formula & case & theory & remark & outward kinetic energy left to the N once it has escaped (estimated after a recoil of 5.247 eV) [eV] & outward kinetic energy left to the N once it has escaped (estimated after a recoil of 6.893 eV) [eV] \\
\hline
copper (110) (clean starting surface, added nitrogen coverage 2.8 nm⁻²) & recoil ejection of N from the surface, kick along the outward normal to the N atom, which has 4 N-Cu bonds to the surface and lies 0.02 Å below the highest atom, 0.72 nm² cell at 0 K & r²SCAN molecular dynamics & not checked against measurements & 0.06 & 1.94 \\